Simulation summary

Compound & Symmetry & Case & Method & Substitution energy [eV] \\
\hline
AlAu$_4$MgZn$_2$ & No. 166 & point defect Ge$_{Al}$, on 1 of 4 sublattice sites & PBEsol & 1.28 \\
AlCoHf & No. 157 & point defect Zn$_{Co}$ (9-fold site), on 1 of 9 sublattice sites & r²SCAN & 0.13 \\